Within r²SCAN, Ca4Bi6O13 (calcium bismuth oxide) (space group Amm2, no. 38) is found to have a max. thickness-shear k² of 4.6 %, a maximum effective transverse piezoelectric coefficient e_31,f of 0.80 C/m2 and a maximum energy harvesting figure of merit of 5.1 GPa.
Within r2SCAN+rVV10 and r2SCAN, CdGaSbSe (space group R3m, no. 160) is found to have a max. thickness-shear k² of 0.0 %, a maximum effective transverse piezoelectric coefficient e_31,f of 0.02 C/m2 and a maximum energy harvesting figure of merit of 0 GPa.
Cu2MgSiTe4 (space group I-42m) was studied in r2SCAN+rVV10 and r2SCAN, where its max. thickness-shear k² equals 0.0 %, its maximum effective transverse piezoelectric coefficient e_31,f equals 0.04 C/m2 and its maximum energy harvesting figure of merit equals 0.01 GPa.
Within r²SCAN, gamma-calcium metaphosphate is found to have a max. thickness-shear k² of 1.7 %, a maximum effective transverse piezoelectric coefficient e_31,f of 0.26 C/m2 and a maximum energy harvesting figure of merit of 1.3 GPa.
Within r²SCAN, Na2MgGeO4 (space group Pc, no. 7) is found to have a max. thickness-shear k² of 22.1 %, a maximum effective transverse piezoelectric coefficient e_31,f of 1.00 C/m2 and a maximum energy harvesting figure of merit of 16.6 GPa.
Within r²SCAN, AgAlSiS4 (space group I-4, no. 82) is found to have a max. thickness-shear k² of 2.6 %, a maximum effective transverse piezoelectric coefficient e_31,f of 0.28 C/m2 and a maximum energy harvesting figure of merit of 1.2 GPa.
KIO3 (potassium iodate) (space group R3c, no. 161) was studied in r²SCAN, where its max. thickness-shear k² equals 20.3 %, its maximum effective transverse piezoelectric coefficient e_31,f equals 0.58 C/m2 and its maximum energy harvesting figure of merit equals 2.2 GPa.
Within r2SCAN+U and HSE06, ZnCoAl4O8 (zinc cobalt aluminum oxide) (space group F-43m, no. 216) is found to have a max. thickness-shear k² of 0.0 %, a maximum effective transverse piezoelectric coefficient e_31,f of 0.02 C/m2 and a maximum energy harvesting figure of merit of 0.01 GPa.